r2SCAN with HSE06 band edges predicts that interstitial Ti in B4C (Cm) (remark: a lower state may be missing; such peaks were too low in GaN) has an emission peak energy for radiative hole capture in charge state 0 of 1.34 eV.
r2SCAN with HSE06 band edges predicts that Sb on Ti's site in tetragonal PbTiO3 (P4mm) (remark: such peaks were too low in GaN; this method missed its lab check on levels) has an emission peak energy for radiative hole capture in charge state -1 of 1.13 eV.
r2SCAN+rVV10 with HSE06 band edges gives interstitial H in 2H-MoSe2 (P63/mmc) (remark: such peaks were too low in GaN; not checked against measurements) an emission peak energy for radiative hole capture in charge state 0 of 0.92 eV.
r2SCAN with HSE06 band edges + a polaron self-interaction correction predicts that the point defect Ba_Y in cubic Y2O3 (Wyckoff 8a site, 6-fold coordinated by O, mean neighbour distance 2.28 Å) (remark: such peaks were too low in GaN; this method missed its lab check on levels) has a luminescence band maximum for radiative capture of an electron by the defect with charge 0 of 3.38 eV.
r2SCAN with HSE06 band edges predicts that the point defect W_Hf in m-HfO2 (remark: such peaks were too low in GaN) has a luminescence band maximum for radiative capture of an electron by the defect with charge +2 of 2.11 eV.
r2SCAN with HSE06 band edges predicts that W on Al's site in zinc-blende AlAs (F-43m) (remark: such peaks were too low in GaN) has an emission peak energy for radiative hole capture in charge state 0 of 1.28 eV.
r2SCAN with HSE06 band edges predicts that the point defect Sn_La in hexagonal La2O3 (remark: such peaks were too low in GaN; this method missed its lab check on levels) has an emission peak energy for radiative hole capture in charge state -1 of 1.54 eV.
r2SCAN with HSE06 band edges gives the point defect W_i in sinoite (Si2ON2) (remark: a lower state may be missing; a charge may not be stable; such peaks were too low in GaN) a luminescence band maximum for radiative capture of an electron by the defect with charge +1 of 2.08 eV.
r2SCAN with HSE06 band edges gives the point defect Fe_C in beta-SiC (remark: such peaks were too low in GaN; this method missed its lab check on levels) a luminescence band maximum for radiative capture of an electron by the defect with charge +2 of 0.67 eV.
r2SCAN with HSE06 band edges + a polaron self-interaction correction gives La on Ti's site in rhombohedral BaTiO3 (R3m) (remark: such peaks were too low in GaN; this method missed its lab check on levels) a luminescence band maximum for radiative capture of an electron by the defect with charge 0 of 2.23 eV.
r2SCAN with HSE06 band edges + a polaron self-interaction correction gives the point defect Y_Sc in ordered Sc0.125Al0.875N (No. 8) (alloy with ordered site occupancies) (remark: such peaks were too low in GaN) a luminescence band maximum for radiative capture of an electron by the defect with charge +1 of 3.88 eV.
r2SCAN with HSE06 band edges + a polaron self-interaction correction gives the point defect Sn_Nb in ferroelectric LiNbO3 (remark: such peaks were too low in GaN; this method missed its lab check on levels) a luminescence band maximum for radiative capture of an electron by the defect with charge 0 of 2.52 eV.
r2SCAN with HSE06 band edges gives Na on Ce's site in ceria (CeO2) (Fm-3m) (remark: such peaks were too low in GaN) a luminescence band maximum for radiative capture of an electron by the defect with charge 0 of 1.39 eV.
r2SCAN with HSE06 band edges gives Mo on Y's site in YAl3N4 (Cm) (an ordered alloy) (remark: such peaks were too low in GaN) an emission peak energy for radiative hole capture in charge state +1 of 1.38 eV.
r2SCAN+rVV10 with HSE06 band edges gives the point defect B_Se in GeAsSe (No. 52) (remark: such peaks were too low in GaN) an emission peak energy for radiative hole capture in charge state -1 of 1.03 eV.
r2SCAN with HSE06 band edges predicts that the point defect Ge_Mg in MgO (No. 225) (remark: such peaks were too low in GaN) has an emission peak energy for radiative hole capture in charge state 0 of 2.32 eV.
r2SCAN with HSE06 band edges predicts that the point defect B_i in α-Si3N4 (No. 159) (remark: a lower state may be missing; such peaks were too low in GaN) has an emission peak energy for radiative hole capture in charge state -1 of 2.75 eV.
r2SCAN with HSE06 band edges predicts that the point defect Cr_Zr in ordered Hf0.5Zr0.5O2 (No. 2) (alloy with ordered site occupancies) (remark: such peaks were too low in GaN; this method missed its lab check on levels) has a luminescence band maximum for radiative capture of an electron by the defect with charge 0 of 2.46 eV.
r2SCAN+rVV10 with HSE06 band edges gives the point defect C_Cd in hexagonal CdS (remark: such peaks were too low in GaN) a luminescence band maximum for radiative capture of an electron by the defect with charge +2 of 0.84 eV.
r2SCAN with HSE06 band edges gives the point defect Ir_Sn in tetragonal rutile SnO2 (remark: such peaks were too low in GaN) an emission peak energy for radiative hole capture in charge state 0 of 1.41 eV.
r2SCAN+rVV10 with HSE06 band edges gives the point defect B_i in hexagonal MoTe2 (remark: a lower state may be missing; a charge may not be stable; such peaks were too low in GaN) an emission peak energy for radiative hole capture in charge state 0 of 0.42 eV.
r2SCAN with HSE06 band edges + a polaron self-interaction correction gives Cd on Zr's site in monoclinic ZrO2 (P21/c) (remark: a charge may not be stable; such peaks were too low in GaN) a luminescence band maximum for radiative capture of an electron by the defect with charge -1 of 3.02 eV.
r2SCAN with HSE06 band edges + a polaron self-interaction correction predicts that the point defect Ta_i in cubic SrTiO3 (No. 221) (remark: a lower state may be missing; an unsure finite-size correction; such peaks were too low in GaN) has an emission peak energy for radiative hole capture in charge state +4 of 2.31 eV.
r2SCAN with HSE06 band edges gives interstitial W in HfSiO4 (I41/amd) (remark: a lower state may be missing; an unsure finite-size correction; such peaks were too low in GaN) a luminescence band maximum for radiative capture of an electron by the defect with charge +3 of 3.18 eV.
r2SCAN with HSE06 band edges gives the point defect W_i in zinc-blende ZnSe (No. 216) (remark: a lower state may be missing; such peaks were too low in GaN) an emission peak energy for radiative hole capture in charge state +1 of 1.14 eV.
r2SCAN with HSE06 band edges predicts that the point defect N_i in zinc-blende Ge0.5Si0.5 (remark: a lower state may be missing; such peaks were too low in GaN) has an emission peak energy for radiative hole capture in charge state -1 of 0.44 eV.
r2SCAN with HSE06 band edges predicts that the point defect Ti_i in ordered Ga0.125Al0.875N (No. 8) (alloy with ordered site occupancies) (remark: a lower state may be missing; an unsure finite-size correction; such peaks were too low in GaN) has a luminescence band maximum for radiative capture of an electron by the defect with charge +3 of 2.12 eV.
r2SCAN with HSE06 band edges + a polaron self-interaction correction gives Na on Ga's site in β-Ga2O3 (C2/m) (on the 4i site with 6 O neighbours at a mean 1.99 Å) (remark: such peaks were too low in GaN) a luminescence band maximum for radiative capture of an electron by the defect with charge -1 of 1.23 eV.
r2SCAN with HSE06 band edges gives the point defect Ti_Al in ordered In0.125Al0.875N (No. 8) (ordered alloy, Wyckoff position 4b, coordinated by 4 N at an average distance of 1.90 Å) (remark: such peaks were too low in GaN; this method missed its lab check on levels) an emission peak energy for radiative hole capture in charge state 0 of 2.82 eV.
r2SCAN+rVV10 with HSE06 band edges predicts that O on As's site in In3AlAs4 (P-43m) (an ordered alloy) (remark: such peaks were too low in GaN; this method missed its lab check on levels) has an emission peak energy for radiative hole capture in charge state -1 of 0.37 eV.
r2SCAN with HSE06 band edges gives the point defect K_Si in diamond cubic Si (No. 227) (remark: such peaks were too low in GaN) a luminescence band maximum for radiative capture of an electron by the defect with charge +1 of 0.45 eV.
r2SCAN with HSE06 band edges predicts that the point defect As_O in Pb2ZrTiO6 (No. 160) (Wyckoff site 9b, coordinated by 1 Zr, 1 Ti and 1 Pb at an average distance of 2.19 Å) (remark: such peaks were too low in GaN; this method missed its lab check on levels) has a luminescence band maximum for radiative capture of an electron by the defect with charge 0 of 1.47 eV.